{"formula": "AgBr3H4N", "sg": "P-4m2", "xc": "r2SCAN", "mean Bader charge (Ag) [e]": 0.66, "mean Bader charge (N) [e]": -1.13, "mean Bader charge (H) [e]": 0.49, "mean Bader charge (Br) [e]": -0.50}
{"formula": "AsNiOSi", "sg": "P4/nmm", "xc": "r2SCAN", "mean Bader charge (Ni) [e]": 0.04, "mean Bader charge (Si) [e]": 1.77, "mean Bader charge (As) [e]": -0.13, "mean Bader charge (O) [e]": -1.69}
{"formula": "AgLaSe2", "sg": "P-42_1m", "xc": "r²SCAN+rVV10", "mean Bader charge (Ag) [e]": 0.27, "mean Bader charge (La) [e]": 1.86, "mean Bader charge (Se) [e]": -1.07}
{"formula": "IrNi2Zn8", "sg": "C2/m", "xc": "r2SCAN", "mean Bader charge (Ni) [e]": -0.31, "mean Bader charge (Ir) [e]": -1.09, "mean Bader charge (Zn) [e]": 0.21}